Simulation summary

[transition-state theory on RPBE with r2SCAN+rVV10's prefactor] V adatom on Pt(111) (remark: the same calculation in r2SCAN+rVV10 missed its lab check on barriers; functionals disagree on its spin; the prefactor is assumed, and may be tenfold off): adatom-surface atom exchange rate per path at 25 °C = 0.00012 s⁻¹, adatom-surface atom exchange rate per path at 100 °C = 0.24 s⁻¹, adatom-surface atom exchange rate per path at 250 °C = 1400 s⁻¹, adatom-surface atom exchange rate per path at 400 °C = 170000 s⁻¹